Calculated properties

Task: estimate the r2SCAN result for Mg incorporated on the In sublattice paired with Si incorporated on the In sublattice (Mg(In)–Si(In)) in ZB InP (charge 0, Cs symmetry, atom: the defect's Mg, with 4 P as neighbours) (remark: further local modes may be missing).
Answer: Einstein frequency along the stiffest axis (all other atoms fixed) 283 cm⁻¹, Einstein-oscillator wavenumber ν̃_E for one atom vibrating along its second-stiffest axis in an otherwise rigid lattice 270 cm⁻¹ and Einstein wavenumber along the softest principal axis (all other atoms fixed) 253 cm⁻¹

Q: What does r2SCAN + T-matrix and Boltzmann transport give for Br incorporated on the O sublattice (Br(O)) in wurtzite ZnO (charge +1, no free-carrier scattering, 1e20 defects/cm³) (remark: this method missed its lab check on dopants that give free carriers; the longest shear waves are probably too slow)?
A: The average phonon-defect scattering rate at 0.5 THz due to the mass difference only is 0.012 ns⁻¹ and the average phonon-defect scattering rate at 1 THz due to the mass difference only is 0.18 ns⁻¹.

Q: What does HSE06 give for Al on Sn's site next to Sb on Sn's site in rutile SnO2 (space group P42/mnm) (charge +1, spin 1/2, about C1 symmetry, nucleus: Sn with 6 O at 2.06 to 2.09 Å, 3.67 Å from the atom with the most spin) (remark: the isotropic part lacks core polarization)?
A: The isotropic component of the tin-119 hyperfine tensor is 21.4 MHz and the A_dip(¹¹⁹Sn) (A∥ = A_iso + 2A_dip) is -0.43 MHz.

Task: estimate the ωB97M-V//r2SCAN+rVV10 result for the reaction H2O → OH* + H* (dissociative adsorption) on unpassivated monoclinic WO3(001) surface (1.08 nm² cell) (remark: r2SCAN+rVV10 missed its lab check on barriers).
Answer: activation barrier from the adsorbed state 1.18 eV, transition-state energy relative to the separated reactants 0.01 eV, backward reaction barrier 0.14 eV and ΔE‡_overall, largest rise from any state to a subsequent one 1.18 eV

Q: What does HSE06 on r2SCAN geometries give for a Ga atom (bonded to 4 O; 2.99 Å from the defect) at interstitial H (charge +1; as a hydroxyl; nearest metals Ga at 2.3 Å, Ga at 2.4 Å, In at 2.8 Å, Ga at 3.0 Å and Ga at 3.0 Å) in amorphous In-Ga-O with In:Ga = 1:2 (remark: such values missed their lab check; a learned potential made the glass)?
A: The ⁷¹Ga C_Q is 18.5 MHz.

Q: What does HSE06 ΔSCF on r2SCAN+rVV10 geometries give for a surface In atom (bonded to 4 O and F, and to Cl of the adsorbate; 1.2 Å below the adsorbate-free surface's top heavy atom) beside reacted SiMe3Cl (split into C3H9FSi (with F from the slab, with no bond to the surface) and Cl (on In)) on fluorinated bixbyite In2O3(111) surface (3.4 bridging F/nm²) (coverage 0.56 per nm²) (remark: its lab check passed, but had no case like this; its calibration, in a metal, may not carry over; other products may be lower)?
A: The BE(In 3d5/2) relative to E_vac of the surface prior to adsorption (single-line experimental calibration) is 450.40 eV.

Task: estimate the harmonic transition-state theory on RPBE//rev-vdW-DF2 result for the reaction RuH(PF3)4* → Ru(PF3)4* + H* on Ru(0001).
Answer: log10 of the backward rate constant in site⁻¹ s⁻¹ at 300 °C and unit coverages 8.3

Q: What does HSE06//r2SCAN+rVV10 give for the reaction Cl(g) → Cl(surface) on initially bare AlN(10-10), after adsorbing 13.0 Cl per nm² (0.93 nm² cell) (remark: not checked against measurements; a rebuilt layer, which a real surface needn't reach)?
A: The ΔEr averaged over coverage from 0 to this value is -2.48 eV.

Q: What does r2SCAN give for yttrium-doped tetragonal HfO2 (space group P42/nmc) with Y on 6.25% of its cation sites and compensating vacancies on 1.56% of its O sites (clamped to the polar phase's (001) plane at 0% biaxial strain, in its own lowest orientation, one quasi-random Hf30Y2O63 cell) (remark: the same calculation in r2SCAN+rVV10 missed its lab check; the tetragonal cell is distorted, and is tetragonal only on average)?
A: The energy referenced to the polar Pca21 film is 45.4 meV per formula unit.

Task: estimate the harmonic transition-state theory on RPBE//rev-vdW-DF2 result for the reaction RhCp(CO)* → Rh(Cp)* + CO* on Rh(111) (remark: an adsorbate's ring lies on the surface, and has nearly left its metal).
Answer: base-10 logarithm of the forward reaction rate constant in s⁻¹ at 200 °C 13.0, base-10 logarithm of the forward reaction rate constant in s⁻¹ at 300 °C 13.1 and base-10 logarithm of the forward reaction rate constant in s⁻¹ at 400 °C 13.1

Task: estimate the PBEsol ΔSCF on r2SCAN+rVV10 geometries result for a surface Hf atom (bonded to 5 O, and to Cl of the adsorbate; 1.7 Å below the adsorbate-free surface's top heavy atom) beside reacted HfCl4 (split into Cl3Hf (on Hf and O) and Cl (on Hf)) on bare amorphous HfO2 substrate (coverage 0.84 per nm²) (remark: its lab check passed, but had no case like this; one small patch, and a learned potential made the glass; its calibration, in a metal, may not carry over; other products may be lower; less sure for a transition metal in a compound).
Answer: BE(Hf 4f7/2) relative to E_vac of the surface prior to adsorption (single-line experimental calibration) 21.68 eV

Q: What does r2SCAN+rVV10 give for B1 SrO with 1 substitutional Be on the Sr sublattice per 16-formula-unit supercell (stress-free, space group R3m, pseudocubic axes a ≤ b ≤ c) (remark: not checked against measurements)?
A: The lattice parameter a is 5.115 angstrom, the lattice constant b is 5.115 angstrom, the c-axis length is 5.115 angstrom, the cell volume per formula unit is 33.44 Å3 and the maximum lattice angle deviation from 90° is 0.8 °.

Q: What does CCSD(T)//ωB97X-D3(BJ) give for the gas-phase dissociation AlCl3(PMe3) → AlCl2(PMe3) + Cl (remark: not checked against measurements)?
A: The bond dissociation energy D_0 is 5.30 eV.

Task: estimate the r2SCAN result for interstitial O near the HfO2/Si(001) interface (0.9 Å into the Si from interface 2, the lower (001) face of Si against HfO2, bonded to 2 Si at charge 0, bonded to 2 Si at charge -2) (remark: one site in one model; shallow levels aren't counted).
Answer: stable charge state throughout the Si band gap 0.00 e

Task: estimate the DD-r2SCAN result for P incorporated on the Si sublattice paired with P incorporated on the Si sublattice (P(Si)–P(Si)) in β-Si3N4 (net spin 0 μB at charge +2 and 1 μB at charge +1) (remark: one charge is never the lowest (negative U); the pair isn't bound at some charges; such values missed their lab check).
Answer: photoluminescence linewidth at 0 K for recombination of a conduction-band electron with the defect in charge state +2 0.44 eV and emission FWHM at 0 K for hole capture in charge state +1 0.78 eV

Q: What does HSE06 on r2SCAN geometries give for an H atom (of a hydroxyl; nearest O at 0.981 and 2.10 Å; its O has Zn at 2.04 Å (which has 4 O), In at 2.19 Å (5 O), In at 2.48 Å (6 O)) at interstitial H (charge -1; as a hydroxyl; nearest metals Zn at 2.6 Å, In at 2.7 Å, In at 3.0 Å, In at 3.1 Å and In at 3.1 Å) in amorphous In-Ga-Zn-O (In:Ga:Zn = 2:1:1) (remark: such values missed their lab check, which had only other elements; a learned potential made the glass; metals trap two of the electrons, and in HSE06 such forms are almost never as stable as charge +1; includes a lasting rearrangement of the glass)?
A: The ²H quadrupolar coupling constant (C_Q) is 0.250 MHz and the asymmetry parameter η of the electric field gradient tensor is 0.06.

Task: estimate the r2SCAN result for C incorporated on the O sublattice paired with Hf incorporated on the Zr sublattice (C(O)–Hf(Zr)) in monoclinic ZrO2 (charge +4, at a 3-fold site of O, C1 symmetry, local vibrational mode: the 3rd highest of 3) (remark: its lab check passed, but had no case like this; the structure may be metastable in r2SCAN; may lie within the host's longitudinal optical band).
Answer: harmonic frequency 853 cm⁻¹ and harmonic vibrational wavenumber after ¹²C → ¹³C isotopic substitution of the defect's C 848 cm⁻¹

Task: estimate the LAK on r2SCAN geometries result for an O atom (bonded to 2 In and 1 Zn at 1.89 to 2.10 Å) in amorphous In-Ga-Zn-O (In:Ga:Zn = 5:1:3) (defect-free, quenched sample 5) (remark: such values missed their lab check; a learned potential made the glass; the sign means little, as η is near 1).
Answer: ¹⁷O quadrupole coupling constant (C_Q) -2.98 MHz

Task: estimate the LAK ΔSCF on r2SCAN geometries result for an O atom (neighbours Zn at 1.99 Å (which has 5 O), Zn at 2.05 Å (4 O), In at 2.06 Å (4 O), Zn at 2.07 Å (5 O); 2.98 Å from the defect) at an O vacancy holding one H (charge +1; as H on metal; the missing O was bonded to 2 In and 2 Zn; nearest metals Zn at 1.9 Å, In at 2.3 Å, Zn at 2.6 Å, In at 2.7 Å and Zn at 3.1 Å) in amorphous In-Zn-O with In:Zn = 1:2 (remark: not checked against measurements; a learned potential made the glass; without the cell's charged background, about 0.2 eV higher per unit of positive charge).
Answer: O 1s core-level shift (CLS) from the mean O binding energy in the pristine film 0.16 eV

Task: estimate the HSE06 result for Cd incorporated on the Ga sublattice paired with Fe incorporated on the Ga sublattice (Cd(Ga)–Fe(Ga)) in wurtzite GaN (charge -1, spin 5/2, about Cs symmetry, nucleus: Ga with 4 N at 1.94 to 1.95 Å, 3.17 Å from the atom with the most spin, mean of 2 alike, the higher in isotropic coupling's size of 2 such).
Answer: ⁶⁹Ga quadrupole coupling constant 1.25 MHz, ηQ 0.76, ∫(ρ↑ − ρ↓) dV over the atom's Voronoi cell 0.008 electrons, s-projected spin magnetization within the atom's PAW sphere 0.002 electrons, Np↑ − Np↓ in the atom's PAW sphere 0.004 electrons and d-projected spin magnetization within the atom's PAW sphere 0.003 electrons

Task: estimate the DD-r2SCAN result for N incorporated on the C sublattice paired with a vacant C site (N(C)–Va(C)) in 4H-SiC (space group P63mc) (on the hexagonal site of C and the quasi-cubic site of C, net spin 0 μB at charge +3 and 1 μB at charge +2, in a metastable form at charge +2) (remark: the pair isn't bound at some charges; such barriers missed their lab check, and real ones can be far lower).
Answer: Marcus barrier for electron capture in charge state +3 1.16 eV, Eb,p (classical, CC diagram, q = +2 before capture) 0.18 eV and Marcus barrier height for hole trapping at the defect with charge +2 0.18 eV

Task: estimate the r2SCAN ΔSCF on r2SCAN+rVV10 geometries result for a Si atom (bonded to 2 O and 2 C) of intact adsorbed SiMe2(OMe)2 on bare Cu(111) surface (coverage 1.14 per nm²) (remark: not checked against measurements; the hole is probably overscreened in this small cell).
Answer: core-level Si 2p3/2 binding-energy shift (relative to Si bonded to 2 O and 2 C in gaseous SiMe2(OMe)2, after adding the adsorbate-free surface's work function) 0.34 eV and final-state (screening) part of the Si 2p3/2 shift (relative to Si bonded to 2 O and 2 C in gaseous SiMe2(OMe)2, after adding the adsorbate-free surface's work function) -1.68 eV

Q: What does r2SCAN give for interstitial O near the Al2SiO5/GaN(0001) interface (0.4 Å into the amorphous Al2SiO5 from interface 2, the N face, (000-1), of GaN against Al2SiO5, bonded to 1 H + 1 N at charge 0, bonded to 2 Al at charge -2, Fermi level at the VBM of GaN, against O2 molecules) (remark: one site in one model; includes a wider rearrangement of the stack; the defect moves or rebonds away from this site; not checked against measurements)?
A: The defect formation energy E_f for q = -1 is 0.19 eV.

Task: estimate the optB88-vdW on rev-vdW-DF2 geometries result for an ordered monolayer of the sulfonic acid C18H38O3S (R-SO3H → RSO3* + H*, R = octadecyl, H* on a surface anion) on bare tetragonal SrTiO3(001), SrO-ended (3.3 molecules per nm², 1 per cell) (remark: this kind of calculation missed its lab check; such changes were mostly too negative).
Answer: change in work function after coating, taken as the vacuum-level step with band bending neglected 1.20 eV